Computed values

[optB86b-vdW] InAlTeSe [No. 160]: net magnetization = 0.00 μ_B/atom
[r²SCAN] Tl2ScTiTe4 [No. 10] (remark: the magnetic order is undecided): net magnetization = 0.13 μ_B/atom
[r²SCAN] Fe7Ta3O18 [No. 149] (remark: the magnetic order is undecided): net magnetization = 0.18 μ_B/atom
[r²SCAN] K2Ba3Pd4O8 [No. 6]: net magnetization = 0.00 μ_B/atom
[r²SCAN] In5Si2 [No. 11]: net magnetization = 0.00 μ_B/atom
[r²SCAN+rVV10] Mg2HgO3 [Pmmn]: net magnetization = 0.00 μ_B/atom
[r²SCAN+rVV10] BaIr(PO4)2 [No. 12] (remark: the magnetic order is undecided): net magnetization = 0.00 μ_B/atom
[r²SCAN] In2Si [Fm-3m]: net magnetization = 0.00 μ_B/atom